Calculated properties

Calculations on hexagonal SiC (#186) (6H, uniaxial tensile stress along [0001]) with r²SCAN yield a shortest Si–C bond length at peak stress among bonds present in the unstrained crystal of 1.89 Å and a d_max(Si–C) at peak stress over pairs that are neighbors at zero strain of 2.23 Å.